DFT results

diamond-cubic Ge [Fd-3m], S on Ge's site next to a vacancy of Ge, at the measured lattice, charge 0
functional: r2SCAN
remark: such values missed their lab check; the ground state's spin is unsure; one k-point can split like atoms by about 0.3 eV
initial-state Ge 2p core-level binding energy shift relative to the pristine crystal for an atom 2.7 Å from the defect center: -0.67 eV
mean initial-state Ge 2p binding energy shift of 2 atoms at 2.8 Å from the defect centre, relative to the pristine crystal: 0.16 eV
mean initial-state Ge 2p binding energy shift of 3 atoms at 3.1 Å from the defect centre, relative to the pristine crystal: 0.68 eV
mean initial-state Ge 2p binding energy shift of 2 atoms at 4.0 Å from the defect centre, relative to the pristine crystal: 0.16 eV
initial-state Ge 2p core-level binding-energy shift relative to the perfect crystal, averaged over 2 atoms 4.1 Å from the defect center (3rd highest value among 3 site types at that distance): -0.23 eV
initial-state Ge 2p core-level binding energy shift relative to the pristine crystal for an atom 4.1 Å from the defect center (2nd highest value among 3 inequivalent site types at that distance): -0.13 eV

rutile GeO₂ [#136], arsenic incorporated on the germanium sublattice complexed with silicon incorporated on the germanium sublattice, charge -1
functional: r2SCAN
remark: such values missed their lab check
initial-state Ge 2p core-level binding energy shift relative to the pristine crystal for an atom 4.3 Å from the defect center: -0.21 eV
initial-state Ge 2p core-level binding energy shift relative to the pristine crystal for an atom 4.4 Å from the defect center: -0.50 eV